{"formula": "gadolinium indium chloride GdInCl6", "sg": "#15", "xc": "r²SCAN+D3(BJ)", "remark": "doubtful: it includes the strain energy of another functional's geometry", "enthalpy of formation [eV atom⁻¹]": -2.01}
{"formula": "Co8NiIr intermetallic", "sg": "#156", "xc": "GGA-PBEsol", "enthalpy of formation [eV atom⁻¹]": 0.05}
{"formula": "iridium phosphide IrP", "sg": "#62", "xc": "SevenNet-0 (machine-learned potential)", "remark": "doubtful: it relaxed to a cell whose proportions differ from the given one's by over 8%", "enthalpy of formation [eV atom⁻¹]": -0.57}
{"formula": "ZnMnO2F2", "sg": "Cmmm", "xc": "r²SCAN+rVV10", "enthalpy of formation [eV atom⁻¹]": -2.06}
{"formula": "magnesium mercury zinc sulfide Mg2HgZnS4", "sg": "#156", "xc": "HSE06 hybrid DFT", "enthalpy of formation [eV atom⁻¹]": -1.05}
{"formula": "RaAs2O6", "sg": "P-31m", "xc": "MS-PBEl", "enthalpy of formation [eV atom⁻¹]": -1.70}
{"formula": "Ag2CdSnSe4", "sg": "Aem2", "xc": "SCAN+rVV10", "remark": "doubtful: it includes the strain energy of another functional's geometry", "enthalpy of formation [eV atom⁻¹]": -0.26, "experimental value": "Ag2CdSnSe4 (orthorhombic, Cmc21): formation enthalpy -300.8 kJ/mol, or -0.3897 eV/atom (298 K, EMF)"}
{"formula": "Ti3Rh5Al4 intermetallic", "sg": "#25", "xc": "OFR2", "remark": "doubtful: it includes the strain energy of another functional's geometry", "enthalpy of formation [eV atom⁻¹]": -0.76}
{"formula": "calcium copper antimonide CaCu4Sb2", "sg": "#136", "xc": "r2SCAN meta-GGA", "enthalpy of formation [eV atom⁻¹]": -0.26}
{"formula": "Ti2IrPtNi2Tl2", "sg": "P-4m2", "xc": "PET-OMat-S (machine-learned potential)", "enthalpy of formation [eV atom⁻¹]": -0.17}
{"formula": "Y2LuHf3Ir6 intermetallic", "sg": "#71", "xc": "r²SCAN+SOC", "enthalpy of formation [eV atom⁻¹]": -0.89}
{"formula": "HgCN2", "sg": "#14", "xc": "DFT-LDA", "remark": "doubtful: it includes the strain energy of another functional's geometry", "enthalpy of formation [eV atom⁻¹]": 0.19, "experimental value": "HgCN2 (phase not stated): formation enthalpy 276 kJ/mol (298 K)"}